| Compound | Space group | Method | Result |
|---|---|---|---|
| Cs2GeBrCl4I | I4mm | r2SCAN meta-GGA | density ρ 3.767 g cm⁻³; average nearest-neighbor distance ⟨dNN⟩ 2.704 Å; unit cell dimension a 7.768 Å; unit cell dimension c 10.04 Å; average nearest-neighbor distance for chlorine atoms 2.331 Å; average nearest-neighbor distance for bromine atoms 2.480 Å |
| In2BiSb3 | P-6m2, hexagonal | r2SCAN meta-GGA | density ρ 7.728 g cm⁻³; average nearest-neighbor distance ⟨dNN⟩ 3.148 Å; Bi–neighbour distance averaged over the 11 closest atoms 3.431 Å; Sb–neighbour distance averaged over the 11 closest atoms 3.426 Å |
| Ti3InAl4N8 | P3m1, trigonal | DFT (PBEsol) | density ρ 4.244 g cm⁻³; average nearest-neighbor distance ⟨dNN⟩ 1.931 Å; unit cell dimension a 6.374 Å; unit cell dimension c 5.320 Å; Ti–neighbour distance averaged over the 4 closest atoms 1.981 Å; In–neighbour distance averaged over the 4 closest atoms 2.153 Å |
| LaYN2 | P4/mmm, tetragonal | r2SCAN meta-GGA | density ρ 6.333 g cm⁻³; average nearest-neighbor distance ⟨dNN⟩ 2.559 Å; La–neighbour distance averaged over the 6 closest atoms 2.560 Å; Y–neighbour distance averaged over the 6 closest atoms 2.560 Å |
| In4PAsBiSb | Pm, monoclinic | r2SCAN meta-GGA | density ρ 5.861 g cm⁻³; average nearest-neighbor distance ⟨dNN⟩ 2.685 Å; unit cell dimension a 7.765 Å; lattice constant b 4.467 Å; unit cell dimension c 7.774 Å; interaxial angle β in the conventional cell 109.7 deg |
| NaTeAsO5 | P-1, triclinic | r2SCAN meta-GGA | density ρ 4.406 g cm⁻³; average nearest-neighbor distance ⟨dNN⟩ 1.826 Å; unit cell dimension a 5.847 Å; lattice constant b 6.690 Å; unit cell dimension c 7.103 Å; As–neighbour distance averaged over the 4 closest atoms 1.704 Å |
| MnSn4Te4Se | I4, tetragonal | r2SCAN meta-GGA | density ρ 6.141 g cm⁻³; average nearest-neighbor distance ⟨dNN⟩ 2.880 Å; unit cell dimension a 9.748 Å; unit cell dimension c 6.369 Å; Te–neighbour distance averaged over the 6 closest atoms 3.148 Å; Se–neighbour distance averaged over the 6 closest atoms 3.046 Å |
| Mn5Te6 | R-3, rhombohedral | DFT (PBEsol) | density ρ 7.362 g cm⁻³; average nearest-neighbor distance ⟨dNN⟩ 2.713 Å; unit cell dimension a 6.910 Å; unit cell dimension c 17.02 Å; Mn–neighbour distance averaged over the 7 closest atoms 2.728 Å |
| In4SiCS2 | I-42m | HSE06 hybrid DFT | density ρ 4.931 g cm⁻³; average nearest-neighbor distance ⟨dNN⟩ 2.345 Å; unit cell dimension a 5.801 Å; unit cell dimension c 11.28 Å; C–neighbour distance averaged over the 4 closest atoms 2.189 Å; Si–neighbour distance averaged over the 4 closest atoms 2.553 Å |
| Mo2WAl3O12 | C2/m, monoclinic | r2SCAN meta-GGA | density ρ 5.984 g cm⁻³; average nearest-neighbor distance ⟨dNN⟩ 1.882 Å; unit cell dimension a 8.523 Å; lattice constant b 6.641 Å; unit cell dimension c 6.940 Å; interaxial angle β in the conventional cell 113.6 deg |
| La4SiP2Se | P-1, triclinic | DFT (PBEsol) | density ρ 5.478 g cm⁻³; average nearest-neighbor distance ⟨dNN⟩ 2.992 Å; unit cell dimension a 8.498 Å; lattice constant b 8.532 Å; unit cell dimension c 8.533 Å; Si–neighbour distance averaged over the 6 closest atoms 3.018 Å |
| Bi3CuGeSe7 | P6_3, hexagonal | r2SCAN meta-GGA | density ρ 6.813 g cm⁻³; average nearest-neighbor distance ⟨dNN⟩ 2.482 Å; unit cell dimension a 10.90 Å; unit cell dimension c 6.235 Å; Ge–neighbour distance averaged over the 4 closest atoms 2.369 Å |
| InAl3Ga2Se5S | Cm, monoclinic | r2SCAN+D3(BJ) | density ρ 4.231 g cm⁻³; average nearest-neighbor distance ⟨dNN⟩ 2.412 Å; unit cell dimension a 16.40 Å; lattice constant b 3.763 Å; unit cell dimension c 11.93 Å; interaxial angle β in the conventional cell 125.6 deg |
| NiPdPt2Bi4 | P2/m, monoclinic | r2SCAN meta-GGA | density ρ 13.08 g cm⁻³; average nearest-neighbor distance ⟨dNN⟩ 2.772 Å; Ni–neighbour distance averaged over the 8 closest atoms 2.783 Å; Pd–neighbour distance averaged over the 8 closest atoms 2.834 Å |
| Cd4Zn6Se3STe6 | Cm, monoclinic | r2SCAN meta-GGA | density ρ 5.500 g cm⁻³; average nearest-neighbor distance ⟨dNN⟩ 2.584 Å; unit cell dimension a 35.44 Å; lattice constant b 4.305 Å; unit cell dimension c 7.447 Å; interaxial angle β in the conventional cell 94.08 deg |
| Ba3In2AsP3 | Cm, monoclinic | r2SCAN meta-GGA | density ρ 4.901 g cm⁻³; average nearest-neighbor distance ⟨dNN⟩ 2.783 Å; unit cell dimension a 14.84 Å; lattice constant b 4.402 Å; unit cell dimension c 10.18 Å; interaxial angle β in the conventional cell 124.4 deg |